formula, space group, system, functional, remark, surface energy [J/m2]
NiAgAl3, R3m, "(11-20) surface, 7.1 Å film", HSE12s, doubtful: it includes the strain energy of another functional's geometry, 1.12
barium bismuth oxide BaBi₂O₆, P3̄1m, "(112̄0)-oriented surface, 5.6 Å thick film", DFT-PBEsol, -, 0.82